[GGA-PBEsol] Mg2PbS3 (P-3m1) (remark: without LO-TO splitting): ω_max(Γ) = 344 cm^-1
[MACE-MPA-0 (machine-learned potential)] PtPd8As2 (No. 12) (remark: without LO-TO splitting): ω_max(Γ) = 224 cm^-1
[GGA-PBEsol] Ti2PtAl3 (Cmmm) (remark: without LO-TO splitting): ω_max(Γ) = 356 cm^-1
[MACE-MPA-0 (machine-learned potential)] Ba3Sr2In4 (P-3m1) (remark: without LO-TO splitting): ω_max(Γ) = 111 cm^-1
[SevenNet-0 (machine-learned potential)] CuZrF6 (No. 12) (remark: without LO-TO splitting): ω_max(Γ) = 596 cm^-1
[GGA-PBEsol] NbMo2Pt (No. 40) (remark: without LO-TO splitting): ω_max(Γ) = 295 cm^-1
[GGA-PBEsol] Y2Co2Ga (No. 65) (remark: without LO-TO splitting): ω_max(Γ) = 258 cm^-1
[EAM (force field)] NiCu5Al6 (No. 65) (remark: doubtful: it relaxed to a cell whose proportions differ from the given one's by over 8%; without LO-TO splitting): ω_max(Γ) = 302 cm^-1
[MACE-MPA-0+D3(BJ) (machine-learned potential)] Hf2PtS3Se3 (No. 8) (remark: without LO-TO splitting): ω_max(Γ) = 304 cm^-1
[GGA-PBEsol] Mn3Fe2Co2 (R-3m) (remark: without LO-TO splitting): ω_max(Γ) = 301 cm^-1
[SevenNet-l3i5 (machine-learned potential)] RbK4F5 (C2/m) (remark: without LO-TO splitting): ω_max(Γ) = 243 cm^-1
[GGA-PBEsol] MgCdHg3Te5 (No. 44) (remark: without LO-TO splitting): ω_max(Γ) = 260 cm^-1
[MACE-MPA-0 (machine-learned potential)] Ta2NbW3 (No. 65) (remark: without LO-TO splitting): ω_max(Γ) = 226 cm^-1
[GGA-PBEsol] SrMgAg2In2 (No. 164) (remark: without LO-TO splitting): ω_max(Γ) = 188 cm^-1
[GGA-PBEsol] FeSeS (No. 198) (remark: without LO-TO splitting): ω_max(Γ) = 383 cm^-1
[PET-MAD-S 1.6 (machine-learned potential)] La2Sc2Bi2P (I4/mmm) (remark: without LO-TO splitting): ω_max(Γ) = 471 cm^-1
[MEAM (force field)] VPd (No. 123) (remark: without LO-TO splitting): ω_max(Γ) = 268 cm^-1
[rVV10] NbMn2S6 (C2/m) (remark: without LO-TO splitting): ω_max(Γ) = 360 cm^-1
[PET-OMat-S (machine-learned potential)] VRh2Pt (No. 40) (remark: without LO-TO splitting): ω_max(Γ) = 241 cm^-1
[SevenNet-0 (machine-learned potential)] Ga5As4Sb (No. 119) (remark: without LO-TO splitting): ω_max(Γ) = 223 cm^-1
[GGA-PBEsol] MoCoNi2 (No. 139) (remark: without LO-TO splitting): ω_max(Γ) = 272 cm^-1
[SevenNet-0 (machine-learned potential)] Y2RhAl4Ge2 (No. 139) (remark: without LO-TO splitting): ω_max(Γ) = 296 cm^-1
[MACE-MPA-0 (machine-learned potential)] ScHfCuGa (No. 216) (remark: without LO-TO splitting): ω_max(Γ) = 201 cm^-1
[Stillinger-Weber (force field)] Cd4HgS3Se2 (No. 160) (remark: without LO-TO splitting): ω_max(Γ) = 366 cm^-1
[EAM (force field)] Ti2Ni3Cu (No. 164) (remark: without LO-TO splitting): ω_max(Γ) = 292 cm^-1
[SevenNet-0+D3(BJ) (machine-learned potential)] RbAlS2 (No. 40) (remark: without LO-TO splitting): ω_max(Γ) = 495 cm^-1
[GGA-PBEsol] TaW2Mo (No. 71) (remark: without LO-TO splitting): ω_max(Γ) = 252 cm^-1
[PET-OMAD-S+D3(BJ) (machine-learned potential)] Ga6Te2Se3S (No. 8) (remark: without LO-TO splitting): ω_max(Γ) = 311 cm^-1
[MACE-MPA-0 (machine-learned potential)] YScIrNi (F-43m) (remark: without LO-TO splitting): ω_max(Γ) = 207 cm^-1
[rigid-ion Morse (force field)] ZnSiO3 (No. 30) (remark: without LO-TO splitting): ω_max(Γ) = 935 cm^-1
[rVV10] PtSn2Nb2S10 (No. 8) (remark: without LO-TO splitting): ω_max(Γ) = 384 cm^-1
[PET-MAD-S 1.6+D3(BJ) (machine-learned potential)] RbK2H2F (No. 139) (remark: without LO-TO splitting): ω_max(Γ) = 778 cm^-1